DFT results

DFT-HSE06 run on 1:2 ordered perovskite barium magnesium tantalate finished: calculated largest gap near EF = 4.885 eV, calculated HOMO-LUMO energy gap ΔEHL = 4.885 eV